Calculated properties

Task: estimate the r2SCAN meta-GGA result for HfSb2O6 [P3].
Answer: density 6.93 g/cm³, energy above competing phases 163 meV/atom and cohesive energy 5.27 eV/atom

Task: estimate the r2SCAN meta-GGA result for NaKB2O4 [R32].
Answer: density 2.42 g/cm³, energy above competing phases 33 meV/atom and cohesive energy 5.61 eV/atom

Task: estimate the r2SCAN meta-GGA result for NiC2N2 [Fmm2].
Answer: density 2.26 g/cm³, energy above competing phases 299 meV/atom and cohesive energy 5.60 eV/atom
Experimentally, NiC2N2 (tetragonal) has a density of 2.393 g/cm³.

Q: What does r2SCAN+rVV10 give for CaSnF6 [R-3]?
A: The density is 3.79 g/cm³, the energy above competing phases is -71 meV/atom and the cohesive energy is 4.73 eV/atom.

Q: What does r2SCAN+rVV10 give for Zn2P2Se6 (zinc phosphorus triselenide) [C2/m]?
A: The density is 4.81 g/cm³, the energy above competing phases is -11 meV/atom and the cohesive energy is 3.04 eV/atom.

Task: estimate the r2SCAN meta-GGA result for 1T-niobium diselenide.
Answer: density 6.02 g/cm³, energy above competing phases 50 meV/atom, cohesive energy 4.79 eV/atom and states at Fermi level 0.65 per eV per atom
In experiments on NbSe2 (2H, P63/mmc), the density is 6.3 g/cm³.

Task: estimate the r2SCAN+rVV10 result for chalcopyrite silver gallium telluride.
Answer: density 5.96 g/cm³, energy above competing phases -27 meV/atom and cohesive energy 3.09 eV/atom
Experiment gives it a density of 6.05 g/cm³ (chalcopyrite, X-ray) and a cohesive energy of 2.81 eV per atom (heat of atomization).

Q: What does r2SCAN+rVV10 give for Tl4OF2 [R-3m]?
A: The density is 9.06 g/cm³, the energy above competing phases is 142 meV/atom and the cohesive energy is 3.23 eV/atom.

Q: What does r2SCAN meta-GGA give for tetragonal palladium oxide [P42/mmc]?
A: The density is 8.11 g/cm³ and the states at Fermi level is 0.20 per eV per atom.
Experimentally, it has a density of 8.22 g/cm³ (tetragonal).

Q: What does r2SCAN meta-GGA give for Sc2Se3 (scandium(III) selenide) [P3m1]?
A: The density is 4.38 g/cm³, the energy above competing phases is 42 meV/atom and the cohesive energy is 5.06 eV/atom.
Experimentally, Sc2Se3 (Fddd) has a cohesive energy of 4.91 eV per atom (heats of formation). Experimentally, Sc2Se3 (Sc2S3 type, orthorhombic, Fddd) has a density of 4.55 g/cm³ (298 K).

Task: estimate the r2SCAN+rVV10 result for chalcopyrite CuTlTe2.
Answer: density 7.04 g/cm³, energy above competing phases 44 meV/atom, cohesive energy 3.01 eV/atom and states at Fermi level 0.05 per eV per atom

Task: estimate the r2SCAN+rVV10 result for Ga3Hg2Ag3Se8 [P2].
Answer: density 6.45 g/cm³, energy above competing phases 12 meV/atom and cohesive energy 3.04 eV/atom

Q: What does r2SCAN meta-GGA give for Li2SiF6 [P312]?
A: The density is 2.97 g/cm³, the energy above competing phases is 22 meV/atom and the cohesive energy is 4.82 eV/atom.
As measured, Li2SiF6 (hexagonal, P321) has a density of 2.8 g/cm³.

Q: What does r2SCAN meta-GGA give for Sc2BeS4 [Fd-3m]?
A: The density is 2.84 g/cm³, the energy above competing phases is 76 meV/atom and the cohesive energy is 5.22 eV/atom.

Task: estimate the r2SCAN meta-GGA result for Cd5AgNa2 [I4/mmm].
Answer: density 6.79 g/cm³, energy above competing phases 85 meV/atom and states at Fermi level 0.32 per eV per atom

Q: What does r2SCAN meta-GGA give for BiPbNb6 [Pm-3]?
A: The density is 10.54 g/cm³, the energy above competing phases is 9 meV/atom, the cohesive energy is 5.48 eV/atom and the states at Fermi level is 0.96 per eV per atom.

Task: estimate the r2SCAN meta-GGA result for tetragonal CsAuI3 [I4/mmm].
Answer: density 5.51 g/cm³, energy above competing phases -48 meV/atom and cohesive energy 2.42 eV/atom

Task: estimate the optB86b-vdW result for CO3Cl2 [Amm2].
Answer: density 1.74 g/cm³ and energy above competing phases 171 meV/atom

Q: What does r2SCAN+rVV10 give for BiRbTe2 [R-3m]?
A: The density is 5.97 g/cm³, the energy above competing phases is -38 meV/atom and the cohesive energy is 2.82 eV/atom.

Task: estimate the r2SCAN meta-GGA result for colquiriite-type LiSAF.
Answer: density 3.43 g/cm³, energy above competing phases -2 meV/atom and cohesive energy 5.23 eV/atom
Measurements on LiSrAlF6 (P-31c) find a density of 3.45 g/cm³ (trigonal, 300 K).

Q: What does r2SCAN+rVV10 give for Al2Ba2GeSi [Imm2]?
A: The density is 4.27 g/cm³, the energy above competing phases is 1 meV/atom, the cohesive energy is 4.00 eV/atom and the states at Fermi level is 0.47 per eV per atom.

Q: What does r2SCAN+rVV10 give for LaLi2KSb2 [P-3m1]?
A: The density is 4.20 g/cm³ and the cohesive energy is 3.31 eV/atom.

Q: What does r2SCAN meta-GGA give for RaAu [Cmcm]?
A: The density is 9.65 g/cm³, the energy above competing phases is -23 meV/atom, the cohesive energy is 3.15 eV/atom and the states at Fermi level is 0.62 per eV per atom.

Q: What does r2SCAN+D4 give for MoLa2O6 [I-42m]?
A: The density is 5.27 g/cm³ and the energy above competing phases is 91 meV/atom.